| crystal | system | theory | remark | electron affinity from the bulk band edge for the surface with the higher vacuum level [eV] | depth of the bulk conduction band minimum below vacuum on the lower-vacuum-level side [eV] |
|---|---|---|---|---|---|
| unsupported 6-cation-layer slab model of the brookite TiO₂ (001) surface | indexed on a 9.2 × 5.4 × 5.1 Å cell, with 5 H2O taken up on each face per 50 Å² cell | one-shot HSE06 on r2SCAN+rVV10 orbitals and geometries | not checked against measurements; some molecules are loosely bound and turn easily; sensitive to the arrangement of H; one-shot gaps come out too wide in this compound; the k-mesh can miss a band edge | 3.17 | 2.43 |